Simulation summary

- Hf$_5$Si$_3$ (space group No. 193): PBEsol density ρ 11.20 g/cm³, nearest-neighbor distance averaged over all atoms 2.700 angstrom, a 7.831 angstrom, unit-cell parameter c 5.454 angstrom, avg. 1NN shell distance (Hf site) 3.059 angstrom; vs experimental value: density = 10.83 g/cm³ (Mn5Si3 type), a = 7.89, c = 5.55 Å (Mn5Si3 type)
- Sn$_4$LiNaO$_6$ (space group No. 164): PBE density ρ 5.210 g/cm³, nearest-neighbor distance averaged over all atoms 2.260 angstrom, a 3.292 angstrom, unit-cell parameter c 20.40 angstrom, mean Sn-site bond distance (CN = 6) 2.499 angstrom
- Pt (space group Fm-3m): PBEsol density ρ 21.60 g/cm³, nearest-neighbor distance averaged over all atoms 2.768 angstrom, a 3.915 angstrom, mean Pt-site bond distance (CN = 12) 2.768 angstrom; vs experimental value: density = 21.37 g/cm³ (fcc), a = 3.92 Å (cubic)
- AlY$_2$BN$_4$ (space group No. 8): PBE density ρ 4.208 g/cm³, nearest-neighbor distance averaged over all atoms 1.781 angstrom, a 11.21 angstrom, unit-cell parameter b 3.472 angstrom, unit-cell parameter c 6.208 angstrom, cell angle beta (conventional cell) 117.4 degrees
- 3C-germanium carbide: PBE density ρ 5.749 g/cm³, nearest-neighbor distance averaged over all atoms 1.995 angstrom, a 4.607 angstrom, shortest interatomic distance involving Ge 1.995 angstrom
- PdPtV$_6$ (space group No. 200), +1.5% biaxial strain in the (001) plane: PBEsol density ρ 9.210 g/cm³, nearest-neighbor distance averaged over all atoms 2.443 angstrom, shortest Pd–X distance (X in the first shell) 2.651 angstrom, maximum distance from Pd to its first-shell neighbors 2.694 angstrom, lattice strain Δd/d$_0$ of the (001) planes -0.985 %
- tungstenite (tungsten disulfide) (space group No. 194): rev-vdW-DF2 density ρ 7.627 g/cm³, nearest-neighbor distance averaged over all atoms 2.417 angstrom, a 3.171 angstrom, unit-cell parameter c 12.40 angstrom, mean S-site bond distance (CN = 3) 2.417 angstrom; vs experimental value: density = 7.5 g/cm³ (tungstenite, hexagonal, 283 K), a = 3.15, c = 12.27 Å (2H)
- HfZrTa2W2 (space group Pmma): LDA density ρ 15.13 g/cm³, nearest-neighbor distance averaged over all atoms 2.812 angstrom, a 5.466 angstrom, unit-cell parameter b 5.287 angstrom, unit-cell parameter c 7.592 angstrom, mean Ta-site bond distance (CN = 6) 2.702 angstrom
- MoZrN$_2$ (space group No. 166): PBE density ρ 8.068 g/cm³, nearest-neighbor distance averaged over all atoms 2.226 angstrom, a 3.194 angstrom, unit-cell parameter c 15.04 angstrom, mean Zr-site bond distance (CN = 6) 2.237 angstrom
- RuCoNiAl3 (space group P4mm): PBE density ρ 6.643 g/cm³, nearest-neighbor distance averaged over all atoms 2.518 angstrom, a 2.955 angstrom, unit-cell parameter c 8.580 angstrom, mean Co-site bond distance (CN = 14) 2.685 angstrom
- AgNbO$_3$ (silver niobate) (space group No. 161): PBE density ρ 6.564 g/cm³, nearest-neighbor distance averaged over all atoms 2.005 angstrom, a 5.576 angstrom, unit-cell parameter c 14.03 angstrom, mean Ag-site bond distance (CN = 6) 2.590 angstrom; vs experimental value: AgNbO3 (perovskite type): density = 6.782 g/cm³ (X-ray cell volume)
- Fe$_2$LaBaO$_6$ (space group No. 155): PBEsol density ρ 6.986 g/cm³, nearest-neighbor distance averaged over all atoms 2.074 angstrom, a 5.461 angstrom, unit-cell parameter c 13.36 angstrom, mean Ba-site bond distance (CN = 12) 2.731 angstrom
- C15 PbAu$_2$, +1.2% biaxial strain in the (110) plane: r2SCAN density ρ 15.18 g/cm³, nearest-neighbor distance averaged over all atoms 2.992 angstrom, shortest Au–X distance (X in the first shell) 2.806 angstrom, maximum distance from Au to its first-shell neighbors 2.879 angstrom, lattice strain Δd/d$_0$ of the (110) planes -1.385 %
- SnSiS4 (space group P3m1): r²SCAN+D3(BJ) density ρ 3.710 g/cm³, nearest-neighbor distance averaged over all atoms 2.442 angstrom, a 3.465 angstrom, unit-cell parameter c 11.84 angstrom, mean Si-site bond distance (CN = 6) 2.367 angstrom
- Al$_2$NiRu (space group No. 31): PBE density ρ 6.323 g/cm³, nearest-neighbor distance averaged over all atoms 2.502 angstrom, a 2.836 angstrom, unit-cell parameter b 6.275 angstrom, unit-cell parameter c 6.308 angstrom, mean Al-site bond distance (CN = 8) 2.596 angstrom
- 4H-carbon: PBE density ρ 3.510 g/cm³, nearest-neighbor distance averaged over all atoms 1.542 angstrom, a 2.516 angstrom, unit-cell parameter c 8.296 angstrom, shortest interatomic distance involving C 1.542 angstrom; vs experimental value: C (graphite, P63/mmc): density = 2.27 g/cm³
- SiC7 (space group P-43m), -1% biaxial strain in the (001) plane: PBE density ρ 3.418 g/cm³, nearest-neighbor distance averaged over all atoms 1.625 angstrom, shortest Si–X distance (X in the first shell) 1.756 angstrom, maximum distance from Si to its first-shell neighbors 1.756 angstrom, lattice strain Δd/d$_0$ of the (001) planes 0.414 %
- NiMoWAl (space group No. 216): PBE density ρ 10.52 g/cm³, nearest-neighbor distance averaged over all atoms 2.656 angstrom, a 6.133 angstrom, mean Al-site bond distance (CN = 8) 2.656 angstrom
- AlBa$_2$AsSe$_6$ (space group No. 123): PBE density ρ 5.218 g/cm³, nearest-neighbor distance averaged over all atoms 2.765 angstrom, a 5.122 angstrom, unit-cell parameter c 10.31 angstrom, mean As-site bond distance (CN = 6) 2.582 angstrom
- In4As3Sb (space group Pmm2): PBEsol density ρ 5.617 g/cm³, nearest-neighbor distance averaged over all atoms 2.660 angstrom
- BaCaZr2O6 (space group P4/mmm): PBEsol density ρ 5.331 g/cm³, nearest-neighbor distance averaged over all atoms 2.227 angstrom, a 4.141 angstrom, unit-cell parameter c 8.278 angstrom, shortest interatomic distance involving Zr 2.027 angstrom
- GaIn$_2$Sb$_3$ (space group No. 164): PBEsol density ρ 7.068 g/cm³, nearest-neighbor distance averaged over all atoms 2.932 angstrom, a 4.157 angstrom, unit-cell parameter c 10.43 angstrom, mean Ga-site bond distance (CN = 6) 2.861 angstrom
- FeSi-type ruthenium monosilicide (space group No. 198): PBE density ρ 8.058 g/cm³, nearest-neighbor distance averaged over all atoms 2.400 angstrom, a 4.739 angstrom, mean Ru-site bond distance (CN = 13) 2.711 angstrom; vs experimental value: density = 8.25 g/cm³ (FeSi type), a = 4.7 Å (cubic, T^4)
- ordered Sc$_{0.8}$Ga$_{0.2}$N (space group No. 160): PBEsol density ρ 3.879 g/cm³, nearest-neighbor distance averaged over all atoms 2.049 angstrom, a 3.378 angstrom, unit-cell parameter c 41.53 angstrom, mean Sc-site bond distance (CN = 4) 2.085 angstrom